First-principles data

crystal & space group & system & theory & remark & result \\
\hline
W2C & #162 & Os_W & DFT-r2SCAN & not checked against measurements & solution energy of Os relative to bulk Os and bulk W 1.12 eV \\
Ta4N5 & I4/m & Sb on Ta's site & RPBE on r2SCAN geometries & not checked against measurements & solution energy of Sb relative to bulk Sb and bulk Ta 6.47 eV \\
NbC & Fm-3m & interstitial Au & RPBE on r2SCAN geometries & not checked against measurements; the ideal crystal is unstable in this method; it pushes an atom of C off its site & solution energy of Au relative to bulk Au 8.32 eV \\
ZrSi2 & Cmcm & interstitial F, most stable site, F next to 1 Si and 1 Zr, F taken from F2 gas & RPBE on rescaled r2SCAN geometries & not checked against measurements & solution energy E_sol excluding zero-point energy -0.30 eV; ΔE_sol (with r2SCAN ZPE correction) -0.26 eV \\
Ru2Al3 & I4/mmm & Au on Al's site, the lowest of the inequivalent sites & optB86b-vdW on r2SCAN geometries & not checked against measurements & solution energy of Au relative to bulk Au and bulk Al 2.05 eV \\
WO3 (amorphous) & - & one N2 molecule, most stable site in a single supercell, center 2.48 Å from the nearest unperturbed host atom, shortest guest–host distance d(N–W) = 2.66 Å & r2SCAN on r2SCAN+rVV10 geometries & not checked against measurements; a learned potential made the glass; bonds of the glass change; its cells are open ones, with large voids; counted from a lower form of the glass & solution energy (relative to the free gas, negative if bound) -0.11 eV \\
WC & P-6m2 & Ti on W's site & optB86b-vdW on r2SCAN geometries & not checked against measurements; may not be converged with the cell's size & solution energy of Ti relative to bulk Ti and bulk W 0.07 eV \\
HfC & #225 & Ru_Hf, Δμi ≤ 0 and vacancy E_f ≥ 0 as the only bounds on the rich limits, no limits from other compounds & DFT-r2SCAN & not checked against measurements & heat of solution of bulk ruthenium at the Hf-rich limit 3.52 eV; heat of solution of bulk ruthenium at the C-rich limit 2.07 eV \\
V2N & #162 & B trapped at a vacancy of V, vacancy creation plus B insertion beside 1 N, B2H6 dissociating to supply B and give off H2, removed V at the pure element's chemical potential & DFT-r2SCAN & not checked against measurements & solution energy E_sol excluding zero-point energy 3.19 eV; ZPE-corrected solution energy 2.86 eV \\
Ta4N3 & I4/mmm & Ru on Ta's site, vacancy-ordered rock-salt structure, the lowest of the inequivalent sites & PBEsol on r2SCAN geometries & not checked against measurements & solution energy of Ru relative to bulk Ru and bulk Ta 2.37 eV \\
interstitial Rh in a-C:H (36 at.% H) & - & charge state +1, EF at midgap, averaged over the lowest-energy site of each cell & PBEsol on r2SCAN geometries & not checked against measurements; the glass is a bond-switching model; charge or spin leaves the guest in some cells; the glass settled further in some cells & solution energy referenced to bulk Rh 2.80 eV; solution energy referenced to the isolated Rh atom -3.87 eV \\
an extra K atom in amorphous W36Si14N50 & - & relaxed from the largest voids, mean over sites & DFT-r2SCAN & not checked against measurements; a learned potential made the glass; the glass settled further at some sites & solution energy referenced to bulk K -0.24 eV \\
Ti2AlC & #194 & Pt_Ti & PBEsol on r2SCAN geometries & not checked against measurements & solution energy of Pt relative to bulk Pt and bulk Ti 1.60 eV \\
NiSi & #62 & Ir_Ni & RPBE on r2SCAN geometries & not checked against measurements & solution energy of Ir relative to bulk Ir and bulk Ni -0.50 eV \\
RuO2 & #136 & Cl trapped at a vacancy of O, Cl coordinated by 3 Ru and 5 O, vacancy formation energy included, Cl from HCl releasing H2, removed O referenced to elemental O & PBEsol on rescaled r2SCAN geometries & not checked against measurements; run without spin, though r2SCAN would give the crystal moments & solution energy E_sol excluding zero-point energy 3.68 eV; ΔE_sol (with r2SCAN ZPE correction) 3.70 eV \\
MoC & #187 & Ga_C, Δμi ≤ 0 and vacancy E_f ≥ 0 as the only bounds on the rich limits, no limits from other compounds & DFT-r2SCAN & not checked against measurements & heat of solution of bulk gallium at the Mo-rich limit 4.50 eV; heat of solution of bulk gallium at the C-rich limit 4.93 eV \\
an extra Ba atom in amorphous La2O3 & - & charge +2, Fermi level at mid-gap, mean over cells' lowest sites & DFT-r2SCAN & not checked against measurements; a learned potential made the glass; the glass settled further in some cells & solution energy referenced to bulk Ba -2.67 eV; solution energy referenced to the isolated Ba atom -4.68 eV \\
added Mn atom in a-Al2O3 & - & charge state +3, EF at midgap, averaged over the lowest-energy site of each cell & DD-PBE0 on r2SCAN geometries & not checked against measurements; a learned potential made the glass; the glass settled further in some cells & solution energy referenced to the isolated Mn atom -2.23 eV \\
added Sb atom in a-Ta50Si20N30 & - & initially placed in the largest voids and relaxed, averaged over sites & PBEsol on r2SCAN geometries & not checked against measurements; a learned potential made the glass; an estimate, as the glass settled further at some sites & solution energy referenced to bulk Sb 1.62 eV \\
MgAl2O4 (amorphous) & - & one H2O molecule, most stable site in a single supercell, center 1.85 Å from the nearest unperturbed host atom, shortest guest–host distance d(H–O) = 1.48 Å & PBE0-D3(BJ) on r2SCAN+rVV10 geometries & not checked against measurements; a learned potential made the glass; bonds of the glass change; for the intact gas, which may also react with the glass & solution energy (relative to the free gas, negative if bound) -0.28 eV \\
NiSi2 & #225 & Cr_Ni & PBEsol on r2SCAN geometries & not checked against measurements & solution energy of Cr relative to bulk Cr and bulk Ni 0.60 eV \\
TiAlN2 & #141 & Be_Ti, alloy with ordered site occupancies & RPBE on r2SCAN geometries & not checked against measurements & solution energy of Be relative to bulk Be and bulk Ti 1.86 eV \\
TiSi2 & #70 & Bi_Si & optB86b-vdW on r2SCAN geometries & not checked against measurements & solution energy of Bi relative to bulk Bi and bulk Si 2.26 eV \\
added Sn atom in a-TiO2 & - & charge state +2, EF at midgap, averaged over the lowest-energy site of each cell & DFT-r2SCAN & not checked against measurements; a learned potential made the glass & solution energy referenced to bulk Sn -1.70 eV; solution energy referenced to the isolated Sn atom -4.83 eV \\
added Ge atom in a-ZrB2 & - & initially placed in the largest voids and relaxed, averaged over sites & RPBE on r2SCAN geometries & not checked against measurements; a learned potential made the glass & solution energy referenced to bulk Ge 0.97 eV \\
TiC & #225 & Os_Ti, Δμi ≤ 0 and vacancy E_f ≥ 0 as the only bounds on the rich limits, no limits from other compounds & RPBE on r2SCAN geometries & not checked against measurements & heat of solution of bulk osmium at the Ti-rich limit 1.78 eV; heat of solution of bulk osmium at the C-rich limit 1.28 eV \\
added Mo atom in a-ZrSiO4 & - & charge state 0, averaged over the lowest-energy site in each cell & PBEsol on r2SCAN geometries & not checked against measurements; a learned potential made the glass & solution energy referenced to bulk Mo 3.70 eV; solution energy referenced to the isolated Mo atom -3.42 eV \\
an extra Mo atom in amorphous GeS2 & - & charge +2, Fermi level at mid-gap, mean over cells' lowest sites & HSE06 on r2SCAN geometries & not checked against measurements; a learned potential made the glass; the guest binds to a flaw of the glass in some cells; an electronic state is unsure & solution energy referenced to the isolated Mo atom -4.03 eV \\
Na2Si2O5 (amorphous) & - & one triplet O2 molecule, most stable site in a single supercell, center 2.54 Å from the nearest unperturbed host atom, shortest guest–host distance d(O–Na) = 2.42 Å & r2SCAN on r2SCAN+rVV10 geometries & not checked against measurements; a learned potential made the glass; the search can miss sites where the gas takes an electron or reacts & solution energy (relative to the free gas, negative if bound) 0.12 eV \\
Ta2C & #164 & Cl trapped at a vacancy of C, vacancy creation plus Cl insertion beside 6 Ta, HCl dissociating to supply Cl and give off H2, removed C at the pure element's chemical potential & RPBE on rescaled r2SCAN geometries & not checked against measurements & solution energy E_sol excluding zero-point energy 5.71 eV; ΔE_sol (with r2SCAN ZPE correction) 5.73 eV \\
extra Ir atom in OSG (SiCOH) in which one quarter of the bridges are CH2 & - & charge state 0, averaged over the lowest-energy site in each cell & DD-PBE0 on r2SCAN geometries & not checked against measurements; the glass is a bond-switching model; this method may prefer other sites & solution energy referenced to the isolated Ir atom -2.22 eV \\
Pb dissolved interstitially in amorphous silicon nitride SiN:H with 20% H & - & charge state +3, EF at midgap, averaged over the lowest-energy site of each cell & r2SCAN+rVV10 on r2SCAN geometries & not checked against measurements; the glass is a bond-switching model; charge or spin leaves the guest in some cells; the guest binds to a flaw of the glass in some cells & solution energy referenced to bulk Pb 4.61 eV; solution energy referenced to the isolated Pb atom 1.51 eV \\